With ωB97M-V//ωB97X-D3(BJ), we obtain for gaseous SiCl2Br (name: bromodichlorosilyl radical) a Si 3s component of the MO hosting the attached electron after geometry relaxation of the anion of 31 %, a Si 3p component of the MO hosting the attached electron after geometry relaxation of the anion of 27 %, a Cl 3p component of the MO hosting the attached electron after geometry relaxation of the anion of 22 %, a Br 4p component of the MO hosting the attached electron after geometry relaxation of the anion of 17 % and an rms radius of the anion orbital holding the extra electron after geometry relaxation of 2.1 Å.
With ωB97M-V//ωB97X-D3(BJ), we obtain for gaseous SiF3Br (name: bromotrifluorosilane) a Si 3s component of the MO hosting the attached electron after geometry relaxation of the anion of 34 %, a Br 4p component of the MO hosting the attached electron after geometry relaxation of the anion of 26 %, a Si 3p component of the MO hosting the attached electron after geometry relaxation of the anion of 20 %, a F 2p component of the MO hosting the attached electron after geometry relaxation of the anion of 12 %, a weight of the relaxed anion's excess-electron orbital outside the span of the occupied free-atom shells of 7 % and an rms radius of the anion orbital holding the extra electron after geometry relaxation of 2.0 Å.
With ωB97M-V//ωB97X-D3(BJ), we obtain for gaseous SiFClBr (name: bromochlorofluorosilyl radical) a Si 3s component of the MO hosting the attached electron after geometry relaxation of the anion of 33 %, a Si 3p component of the MO hosting the attached electron after geometry relaxation of the anion of 27 %, a Br 4p component of the MO hosting the attached electron after geometry relaxation of the anion of 20 %, a Cl 3p component of the MO hosting the attached electron after geometry relaxation of the anion of 12 %, a F 2p component of the MO hosting the attached electron after geometry relaxation of the anion of 5 % and an rms radius of the anion orbital holding the extra electron after geometry relaxation of 2.0 Å.
Calculations on gaseous SiCpF3 (name: (cyclopentadienyl)trifluorosilane) with ωB97M-V//ωB97X-D3(BJ) (remark: the ion is at best metastable) yield a Si 3s component of the MO hosting the attached electron after geometry relaxation of the anion of 30 %, a C 2p component of the MO hosting the attached electron after geometry relaxation of the anion of 26 %, a Si 3p component of the MO hosting the attached electron after geometry relaxation of the anion of 23 %, a F 2p component of the MO hosting the attached electron after geometry relaxation of the anion of 10 %, a weight of the relaxed anion's excess-electron orbital outside the span of the occupied free-atom shells of 8 % and an rms radius of the anion orbital holding the extra electron after geometry relaxation of 2.0 Å.